DFT results

compound	space group	method	remark	energy relative to the composition-weighted average of ScCu5 and ScAg5 in their F-43m forms [meV/atom]
ScCuAg4	R3m	MS-PBEl	doubtful: it includes the strain energy of another functional's geometry	1.808
Ag3Cu2Sc	Imm2	PET-MAD-S 1.6 (machine-learned potential)	doubtful: the cell and its end members may not have kept one structure	3.600